DFT results

Compound, Space group, Case, Theory, Remark, Result
YNbFe4, F-43m, -, PBE, -, mean density of states in a window of roughly ±0.2 eV centred on E_F 0.822 states/eV per atom; electron spin polarization in an energy window around E_F -18.91 %; largest local spin magnetic moment μ_spin 1.782 μ_B
SrPbTi₂S₆, P4/mmm, P = 1 GPa, PBEsol, -, mean density of states in a window of roughly ±0.2 eV centred on E_F 0.288 states/eV per atom
HfZrVN₃, Imm2, -, TPSS, -, mean density of states in a window of roughly ±0.2 eV centred on E_F 0.364 states/eV per atom; electron spin polarization in an energy window around E_F 11.36 %; largest local spin magnetic moment μ_spin 1.417 μ_B
ZrMoCN, P3m1, -1.5% axial strain in the [0001] direction, PBEsol, -, mean density of states in a window of roughly ±0.2 eV centred on E_F 0.706 states/eV per atom; mean magnitude of the group velocity on the Fermi surface 3.151 10⁵ m/s; strain energy 2.434 meV per atom; uniaxial stress (tension positive) -4.459 GPa
HfN, P63/mmc, -1.5% biaxial strain in the (0001) plane, PBEsol, "doubtful: the k-mesh, or the interpolation on it, may be too coarse", mean density of states in a window of roughly ±0.2 eV centred on E_F 0.265 states/eV per atom; mean magnitude of the group velocity on the Fermi surface 5.462 10⁵ m/s
HfTi₂N₃, I4/mmm, +2.4% biaxial strain parallel to (100), TPSS, -, mean density of states in a window of roughly ±0.2 eV centred on E_F 0.371 states/eV per atom
FePdCo₂, I4/mmm, "+2.4% (001) biaxial strain, out-of-plane dimension fixed", WC, -, mean density of states in a window of roughly ±0.2 eV centred on E_F 1.080 states/eV per atom; mean magnitude of the group velocity on the Fermi surface 3.023 10⁵ m/s; electron spin polarization in an energy window around E_F -71.89 %; largest local spin magnetic moment μ_spin 2.850 μ_B
Cu3Au-type PtCu₃, -, -, r²SCAN, -, mean density of states in a window of roughly ±0.2 eV centred on E_F 0.406 states/eV per atom; mean magnitude of the group velocity on the Fermi surface 5.778 10⁵ m/s
AgCuAl6, P-6m2, at 2.5 GPa, PBEsol, -, mean density of states in a window of roughly ±0.2 eV centred on E_F 0.411 states/eV per atom
AlSbNP, P3m1, -, WC, -, mean density of states in a window of roughly ±0.2 eV centred on E_F 0.166 states/eV per atom; mean magnitude of the group velocity on the Fermi surface 5.513 10⁵ m/s
WZr₃Si₂Ge₂, Pm, -, PBEsol, -, mean density of states in a window of roughly ±0.2 eV centred on E_F 0.539 states/eV per atom
Ag₂CuIn₃Sn₂, Pm, -, r²SCAN, -, mean density of states in a window of roughly ±0.2 eV centred on E_F 0.403 states/eV per atom